Calculated properties

Compound & Symmetry & Case & Theory & Remark & Result \\
\hline
Nb$_{3}$Sb & P4$_{2}$/mmc, No. 131 & biaxially strained by -2.4% in the (001) plane & r2SCAN meta-GGA & - & D(E) averaged from about 0.4 eV below to about 0.4 eV above E$_{F}$ 0.494 states/eV per atom \\
Ge$_{4}$H & - & isolated sheet & optB88-vdW & - & ionization potential (IP) 4.36 eV \\
dolomite CaMgC$_{2}$O$_{6}$ & R$\bar{3}$, No. 148 & - & HSE06@PBE & - & calculated widest band gap in the vicinity of the Fermi level 7.279 eV; calculated energy gap between occupied and unoccupied states 7.279 eV \\
In$_{2}$GaAl$_{3}$N$_{6}$ & P3m1, No. 156 & substitutional carbon on the nitrogen site (CN) (site 4 of 6), 1 in every 18 substituted & MACE-MPA-0 (machine-learned potential) & - & ΔE$_{sub}$ 3.65 eV \\
Pt$_{2}$NiCd & C2/m, No. 12 & (010) surface plane, t$_{film}$ = 4.1 Å & DFT-LDA & - & work function 5.08 eV \\
In$_{2}$AlGaP$_{4}$ & Cm, No. 8 & (010) surface plane, t$_{film}$ = 6.1 Å & GGA-PBE & - & surface energy γ 0.72 J/m² \\
In$_{2}$GaAlN$_{4}$ & Pm, No. 6 & - & PBE+D4 & - & calculated widest band gap in the vicinity of the Fermi level 0.693 eV; calculated energy gap between occupied and unoccupied states 0.693 eV \\
Mg$_{3}$Zn$_{3}$TeSe$_{5}$ & P31m, No. 157 & substitutional antimony on the selenium site (SbSe) (next to 1 Mg and 3 Zn), with 20% antimony & GGA-PBEsol & doubtful & total spin moment m$_{s}$ of the cell 0.148 μ_B; maximum local spin moment 0.029 μ_B \\
HfZrBr2Cl6 & P1 & - & DFT-LDA & doubtful & reciprocal of the direction-averaged inverse hole effective mass 1.946 m_0 \\
TiVO$_{4}$ & Cmmm, No. 65 & (100) surface plane, t$_{film}$ = 9.6 Å & DFT-LDA & - & net magnetization 0.15 μ_B/atom \\
PtNiGe2 & P21/m & (010) surface, 5.5 Å film & GGA-PBE & - & surface energy γ 1.22 J/m² \\
In$_{2}$GaAlO$_{6}$ & R3, No. 146 & substitutional mercury on the gallium site (HgGa), 1 in every 4 substituted & GGA-PBEsol & - & total spin moment m$_{s}$ of the cell 0.999 μ_B; maximum local spin moment 0.159 μ_B \\